{"compound": "free-standing 2H-WS2 monolayer with Mg at the S site", "method": "DFT-HSE06", "remark": "a lower bound, as the guest's own compounds aren't counted; not checked against measurements", "zero-charge defect formation energy, tungsten-rich growth conditions, bulk hcp Mg as reference phase [eV]": 2.07, "zero-charge defect formation energy, sulfur-rich growth conditions, bulk hcp Mg as reference phase [eV]": 3.45}
{"compound": "an adatom of N on free-standing monolayer GaS", "method": "DFT-HSE06", "remark": "the same atoms are lower as another defect; not checked against measurements", "neutral defect formation energy referenced to N2 gas [eV]": 3.67}